Task: estimate the r2SCAN on HSE06 geometries result for N(O)-Li(i) in m-HfO2 (charge +1, spin 1/2, on the O site with 3 Hf at a mean 2.08 Å, about C1 symmetry, nucleus: Hf with 6 O at 2.05 to 2.24 Å and 1 N at 2.14 Å, 2.14 Å from the atom with the most spin) (remark: this charge is never the stable one).
Answer: net spin on the atom (in its Voronoi cell) 0.002 electrons